Simulation summary

HISS+SOC gives orthorhombic Ru₄LuYGe₂Si₂ [Amm2] an atomic volume of 16.6 Å³ per atom.
DFT (PBEsol) gives tetragonal Ru-Rh-Pt compound RuRh₂Pt [I-4m2] ([001] axis strained uniaxially by +0.5%) an average DOS within approximately ±0.2 eV of the Fermi level of 1.179 states/eV per atom, a Fermi velocity averaged over the Fermi surface of 4.492 10⁵ m/s, a strain energy of 0.351 meV atom⁻¹ and a uniaxial stress σ (positive in tension) of 1.710 GPa.
MACE-MPA-0 (machine-learned potential) gives orthorhombic TaScN₂O [Ima2] (remark: doubtful; without LO-TO splitting) an ω_max(Γ) of 901 cm-1.
r2SCAN meta-GGA gives tetragonal zinc indium tin nitride (ZnIn₂SnN₄) [I-4] (+6.75% [100]/[001] shear strain) (remark: doubtful: differences from other cells or methods may come from unequal k-meshes, smearings or other settings) a lowest q = 0 optical phonon frequency ν_opt (minus sign if imaginary) of 127.3 cm-1.
DD-r²SCANH gives zinc-blende CdTe (at 1 GPa) a calculated minimum direct band gap of 1.746 eV. Experiment gives CdTe (sphalerite, F-43m) at ambient pressure a band gap of 1.5 eV (at Γ).
r2SCAN meta-GGA predicts that tetragonal CaPb₂AsBr₂Cl [P4/mmm] (remark: without LO-TO splitting) has an ω_max(Γ) of 154 cm-1.
HSE06 hybrid DFT predicts that rhombohedral Ti-V-Fe compound Ti₂V₃Fe [R-3m] (remark: without LO-TO splitting) has an ω_max(Γ) of 410 cm-1.
HSE06 hybrid DFT gives Ca2Al3GaTe8 [Pm] a calculated E_g of 1.73 eV.
DFT (PBEsol) predicts that orthorhombic Cd₃PbSe₂Te₂ [Amm2] has a ΔH_f of -0.40 eV atom⁻¹.
evGW0@r²SCAN gives Ge3N4 [I-43d] a calculated minimum direct band gap of 3.783 eV.
r2SCAN meta-GGA predicts that tetragonal Hf-Co compound Hf₂Co [I4/mcm] has a lowest q = 0 optical phonon frequency ν_opt (minus sign if imaginary) of 75.41 cm-1.
DFT (PBEsol) gives Zn3CdS2Se2 [Cm] (remark: doubtful) a static relative permittivity of 9.7.
r²SCAN+D3(BJ) gives Al2SnI6 [R3] a ΔH_f of -0.84 eV atom⁻¹.
DFT (PBEsol) gives hexagonal La-Ag-Zn compound LaAg₃Zn₂ [P6/mmm] (at the lattice parameters of LaPt₃Zn₂) an average DOS within approximately ±0.2 eV of the Fermi level of 0.520 states/eV per atom, a direction-averaged Drude plasma frequency of 5.112 eV, an ω_p (basal plane) of 4.111 eV, a c-axis Drude plasma frequency of 6.678 eV, a mean ρ_0 × λ over crystal directions of 11.37 10⁻¹⁶ Ω m² and an in-plane ρλ product of 15.37 10⁻¹⁶ Ω m².
HISS gives tetragonal Mn-Ga-Sn compound MnGaSn [I4mm] (+1.5% isotropic strain within the (001) plane) an average DOS within approximately ±0.4 eV of the Fermi level of 0.374 states/eV per atom and a largest on-site spin moment of 4.611 Bohr magnetons.
DFT (PBEsol) predicts that rhombohedral CuYSeTe [R-3m] (at the lattice parameters of LaCuSeTe) has a lowest q = 0 optical phonon frequency ν_opt (minus sign if imaginary) of 41.42 cm-1.